Calculated properties

r²SCAN predicts that Si diffusion along the Σ5 (310)[001] symmetric tilt grain boundary in bcc W (remark: this method missed its lab check) has a substitutional silicon energy relative to the most stable silicon state there of 0.07 eV and a relative stability of the Si interstitial/interstitialcy (energy above the lowest-energy Si state there) of 0.00 eV. GGA-PBEsol predicts that Si diffusion along the Σ5 (001) twist grain boundary in bcc Mo (remark: the same calculation in r2SCAN missed its lab check) has a substitutional silicon energy relative to the most stable silicon state there of 0.00 eV, an energy of the Si–vacancy pair on the Mo lattice sites above the Si ground-state configuration there of 1.45 eV and a relative stability of the Si interstitial/interstitialcy (energy above the lowest-energy Si state there) of 1.15 eV. RPBE predicts that Si diffusion within the Σ5 symmetric tilt grain boundary with (310) boundary plane and [001] tilt axis in fcc Ir (remark: the same calculation in r2SCAN missed its lab check) has a substitutional silicon energy relative to the most stable silicon state there of 0.05 eV, an energy of the Si–vacancy pair on the Ir lattice sites above the Si ground-state configuration there of 1.15 eV and a relative stability of the Si interstitial/interstitialcy (energy above the lowest-energy Si state there) of 0.00 eV.